[HSE06] MoRuAg [I4mm]: elastic constant C13 = 121.7 GPa, elastic constant C33 = 217.6 GPa, elastic constant C44 = 84.68 GPa, Poisson's ratio (Hill average) = 0.289, longitudinal speed of sound in a polycrystal = 5.041 km/s, transverse speed of sound in a polycrystal = 2.744 km/s
[GGA-PBEsol] HfTiMo2 [Fm-3m]: resistivity at 300 K = 25.1 μΩ cm